transition-state theory on r2SCAN+rVV10 gives RuO4 adsorbed on a full inhibitor layer of octylphosphonic acid (bound by OctPO3H2 + OH* → PC8H18O3* + H2O; 4.1 per nm²) on a-SiO2 with a surface OH coverage of 4.1 per nm² (1.45 nm² cell) (remark: not checked against measurements; one patch of a glass that a learned potential made; the slab has a lower form; with estimated vibrations) an Arrhenius parameter Ea of molecular desorption at 250 °C of 0.48 eV, a log10(ν_des / s⁻¹) for desorption of the intact molecule at 250 °C of 15.4, a decadic logarithm of the molecular desorption rate constant in s⁻¹ at 150 °C of 9.6, a decadic logarithm of the molecular desorption rate constant in s⁻¹ at 250 °C of 10.7 and a decadic logarithm of the molecular desorption rate constant in s⁻¹ at 350 °C of 11.5.
transition-state theory on optB88-vdW//r2SCAN+rVV10 predicts that dicarbonyl(methylcyclopentadienyl)(nitrosyl)molybdenum adsorbed on β-phase Si3N4(0001) covered by 6.0 OH and 6.0 NH per nm² (1.50 nm² cell) (remark: not checked against measurements; the slab has a lower form) has an Arrhenius parameter Ea of molecular desorption at 250 °C of 0.79 eV, a decadic logarithm of the molecular desorption rate constant in s⁻¹ at 150 °C of 8.4, a decadic logarithm of the molecular desorption rate constant in s⁻¹ at 250 °C of 10.3, a decadic logarithm of the molecular desorption rate constant in s⁻¹ at 350 °C of 11.5 and a decadic logarithm of the molecular desorption rate constant in s⁻¹ at 450 °C of 12.3.
transition-state theory on r2SCAN+rVV10 gives (cyclopentadienyl)tris(dimethylamido)hafnium adsorbed on a full inhibitor layer of 1,2,4-triazole (bound by triazole → C2H3N3*; 2.7 per nm²) on bare W(110) (1.48 nm² cell) (remark: not checked against measurements; with estimated vibrations) an Arrhenius parameter Ea of molecular desorption at 250 °C of 1.10 eV, a log10(ν_des / s⁻¹) for desorption of the intact molecule at 250 °C of 19.1, a decadic logarithm of the molecular desorption rate constant in s⁻¹ at 150 °C of 6.0, a decadic logarithm of the molecular desorption rate constant in s⁻¹ at 250 °C of 8.6 and a decadic logarithm of the molecular desorption rate constant in s⁻¹ at 350 °C of 10.2.
transition-state theory on rev-vdW-DF2//r2SCAN+rVV10 predicts that tetrakis(tert-butoxo)hafnium adsorbed on a full inhibitor layer of (dimethylamino)trimethylsilane (bound by SiMe3(NMe2) → SiC5H14N* + ½ H2; 1.9 per nm²), less one molecule per cell, on bare Ru(0001) slab (1.57 nm² cell) (remark: not checked against measurements; the inhibitors move aside, over an unknown barrier; with estimated vibrations) has an Arrhenius parameter Ea of molecular desorption at 250 °C of 0.85 eV, a decadic logarithm of the molecular desorption rate constant in s⁻¹ at 150 °C of 10.6 and a decadic logarithm of the molecular desorption rate constant in s⁻¹ at 250 °C of 12.6.